Calculations on a vacuum-separated ZrO₂ (100) slab containing 6 cation planes and constructed from the antipolar orthorhombic structure (space group Pbca) (indexed with a = 10.1 Å, b = 5.3 Å, c = 5.1 Å, coverage of 1 HF per 27 Å² on each surface) with LDA on r2SCAN+rVV10 geometries (remark: not checked against measurements; sensitive to the arrangement of H) yield a magnitude of the vacuum-level step across the film of 0.02 eV. Calculations on a vacuum-separated Hf₀.₅Zr₀.₅O₂ (100) slab containing 8 cation planes and constructed from the tetragonal structure (space group P42/nmc) (indexed with a = 3.6 Å, b = 3.6 Å, c = 5.2 Å, alternating Hf/Zr layers, coverage of 1 H₂O per 37 Å² surface cell on each side) with LDA on r2SCAN+rVV10 geometries (remark: not checked against measurements; it may have no barrier to the lower form; sensitive to the arrangement of H; only metastable) yield a magnitude of the vacuum-level step across the film of 0.97 eV. Calculations on an unsupported 6-cation-layer slab model of the rutile (P42/mnm) TiO₂ (100) surface ((2×2) surface cell of 54 Å², 5 H₂O adsorbed per side) with PBEsol on r2SCAN+rVV10 geometries (remark: not checked against measurements; some molecules are loosely bound and turn easily; sensitive to the arrangement of H) yield a magnitude of the vacuum-level step across the film of 0.01 eV. Calculations on an unsupported MgO(110) film (NaCl structure, Fm-3m, 10 cation layers) ((2×2) surface cell of 50 Å², 1 H₂O adsorbed per side) with LDA on r2SCAN+rVV10 geometries (remark: not checked against measurements; sensitive to the arrangement of H) yield a magnitude of the vacuum-level step across the film of 0.01 eV.